{"compound": "ordered Ta0.75Nb0.25Co3", "space_group": "P-6m2, #187", "system": "neutral tantalum monovacancy (site 1 of 2), 48-atom cell", "method": "r²SCAN", "avg. 1NN radial relaxation around the defect (+ outward, − inward) [Å]": -0.143, "max. displacement of host atoms [Å]": 0.173}
{"compound": "La2Ir3PdAl4", "space_group": "P-4m2, #115", "system": "cadmium incorporated on the palladium sublattice, 1 in 4", "method": "r²SCAN", "DOS near EF (about ±0.4 eV) [states/eV per atom]": 0.639}
{"compound": "HfPt6Cu", "space_group": "P4/mmm, #123", "system": "neutral copper monovacancy, 32-atom cell", "method": "HSE", "DOS near EF (about ±0.4 eV) [states/eV per atom]": 0.631}
{"compound": "MgPd2Ag", "space_group": "P4/mmm", "system": "neutral Ag-on-Mg antisite, 32-atom cell", "method": "r²SCAN", "DOS near EF (about ±0.4 eV) [states/eV per atom]": 0.311}
{"compound": "ordered PbSe0.4Te0.6", "space_group": "R-3m, #166", "system": "(11-20) face, 8.9 Å film", "method": "LDA", "ionisation energy [eV]": 4.98}
{"compound": "ordered CrGaSe1.5S1.5", "space_group": "Cm, #8", "method": "GGA-PBEsol", "magnetization M [μ_B/atom]": 0.60}
{"compound": "Ag2GaSnSe4", "space_group": "I-4, #82", "system": "manganese incorporated on the silver sublattice (site 1 of 2), 1 in 10", "method": "HSE", "energy of substitution [eV]": -1.50}
{"compound": "YFe4Ni8", "space_group": "C2/m, #12", "system": "neutral nickel monovacancy (10-fold site), 26-atom cell", "method": "HSE", "DOS near EF (about ±0.4 eV) [states/eV per atom]": 0.232, "DOS spin polarization near EF [%]": 5.06, "net μ_spin per cell [μ_B]": 34.56, "largest local magnetic moment (spin contribution) [μ_B]": 3.294}
{"compound": "HfTiPtS6", "space_group": "P3m1, #156", "system": "neutral native platinum interstitial, 36-atom cell", "method": "DD-RSH-CAM", "calculated largest gap near EF [eV]": 0.660, "calculated E_LUMO − E_HOMO [eV]": 0.660}
{"compound": "ordered SrSe0.8Te0.2", "space_group": "I4/m, #87", "method": "MACE-MPA-0 (machine-learned potential)", "single-crystal elastic constant C44 [GPa]": 20.59, "νH": 0.226, "longitudinal wave velocity of the polycrystalline aggregate [km s⁻¹]": 4.040, "transverse elastic wave velocity in the polycrystal [km s⁻¹]": 2.404, "ΘD (elastic) [K]": 248.2}
{"compound": "RbCaH2F", "space_group": "P4/mmm, #123", "system": "barium incorporated on the rubidium sublattice, 1 in 6", "method": "PET-OMat-S (machine-learned potential)", "energy of substitution [eV]": -0.25}
{"compound": "rhombohedral β-CuCNS", "system": "nickel incorporated on the copper sublattice, 1 in 8", "method": "r²SCAN", "lattice parameter along the a axis [Å]": 3.759, "lattice constant c [Å]": 16.39, "average distance from the dopant site to its nearest neighbor [Å]": 1.856, "change in average atomic volume [%]": -1.379}
{"compound": "cinnabar-type HgSe", "space_group": "P3221", "system": "Sn substituting for Se, 1 in 12", "method": "SevenNet-l3i5+D3(BJ) (machine-learned potential)", "energy of substitution [eV]": 0.75}
{"compound": "monoclinic MgWO4", "system": "cobalt incorporated on the tungsten sublattice, 12.5% Co", "method": "HSE", "lattice parameter along the a axis [Å]": 4.671, "b [Å]": 5.660, "lattice constant c [Å]": 4.920, "⟨d⟩ from the doped site to its 6 NNs [Å]": 1.849, "change in average atomic volume [%]": -0.824}
{"compound": "SnTeS", "space_group": "P42mc, #105", "method": "HSE06+D3(BJ)", "calculated Eg [eV]": 0.00}
{"compound": "Y2ZnAl", "space_group": "Amm2, #38", "system": "lithium incorporated on the zinc sublattice, 1 in 6", "method": "HSE", "energy of substitution [eV]": 1.02}
{"compound": "TiPd2Zn3", "space_group": "P4mm, #99", "system": "(1 1 0) face, 4.5 Å film", "method": "MACE-MPA-0 (machine-learned potential)", "surface energy per unit area [J m-2]": 1.04}
{"compound": "TiNbGaC", "space_group": "P63mc", "system": "neutral Ga interstitial, 32-atom cell, from the pure elements", "method": "GGA-PBEsol", "E_f [eV]": 1.29}
{"compound": "HgC4N2H4Br2", "space_group": "C2/m, #12", "system": "neutral nitrogen monovacancy, 26-atom cell, from the pure elements", "method": "rVV10", "E_f [eV]": 1.43}
{"compound": "CaLa2Pt2PdSn3", "space_group": "Amm2, #38", "system": "(1 1 0) face, 7.9 Å film", "method": "r2SCAN+SOC", "work function φ [eV]": 2.97}
{"compound": "Ru2CoNi3", "space_group": "P3m1, #156", "system": "(11-20) face, 6.5 Å film", "method": "GGA-PBEsol", "DOS near EF (about ±0.2 eV) [states/eV per atom]": 1.616, "DOS spin polarization near EF [%]": -42.60, "largest local magnetic moment (spin contribution) [μ_B]": 1.821}
{"compound": "Au5Cu", "space_group": "Amm2, #38", "system": "(0 1 0) face, 8.5 Å film", "method": "BEEF-vdW", "remark": "doubtful: it includes the strain energy of another functional's geometry", "surface energy per unit area [J m-2]": 0.93}
{"compound": "B1 NpS", "method": "GGA-PBEsol", "DOS near EF (about ±0.4 eV) [states/eV per atom]": 2.818, "DOS spin polarization near EF [%]": 78.53, "largest local magnetic moment (spin contribution) [μ_B]": 3.257, "measured": "ordered moment 0.9 μB (for Np, 4.2 K)"}
{"compound": "Mg2GeSe4", "space_group": "I-42m", "system": "(101) surface, 10.5 Å film", "method": "r²SCAN", "surface energy per unit area [J m-2]": 0.35}